{"compound": "Co2MnO6", "space_group": "P-1", "method": "r²SCAN+U+rVV10", "modulus of rigidity (G) [GPa]": 47.6, "Young's modulus [GPa]": 119, "Poisson ratio": 0.25, "crystal density [g cm⁻³]": 4.92, "bulk modulus −V(∂P/∂V) [GPa]": 47.0, "universal anisotropic index": 12}
{"compound": "F2Li6Mn2O5", "space_group": "P1", "method": "r²SCAN+U", "magnetization M [μB per atom]": 0.0}
{"compound": "AlLa4Zn", "space_group": "C2/m", "method": "r2SCAN meta-GGA", "C11 [GPa]": 52.1, "C12 [GPa]": 27.1, "C13 [GPa]": 21.1, "C22 [GPa]": 61.1, "C23 [GPa]": 28.1, "C33 [GPa]": 67.1}
{"compound": "Mn3Co2RhAs3", "space_group": "Amm2", "method": "r2SCAN meta-GGA", "C44 [GPa]": 68.7, "C55 [GPa]": 58.3, "C66 [GPa]": 69.7}
{"compound": "Au2Pd7Y3", "space_group": "R-3m", "method": "r2SCAN meta-GGA", "ε′(633 nm)": -4.4, "imaginary part of the dielectric function at 633 nm": 20}
{"compound": "CeRbSe2", "space_group": "R-3m", "method": "r²SCAN+rVV10", "centroid of the occupied Se 4p PDOS (E_VBM = 0) [eV]": -2.59}
{"compound": "C20H18N2O8", "space_group": "P-1", "method": "r²SCAN+rVV10", "average Bader charge of C [e]": 0.43, "average Bader charge of H [e]": 0.23, "average Bader charge of O [e]": -1.25, "average Bader charge of N [e]": -1.37}
{"compound": "F5TlZr", "space_group": "P21/c", "method": "r2SCAN meta-GGA", "density-of-states mass of conduction electrons [m_0]": 2.1, "conduction band effective density of states N_c at 300 K [cm^-3]": 7.5e+19, "energy separation to the next conduction band [eV]": 0.00, "m_h* [m_0]": 2.1, "m_dh* [m_0]": 3.0, "effective density of states in the valence band at 300 K [cm^-3]": 1.3e+20}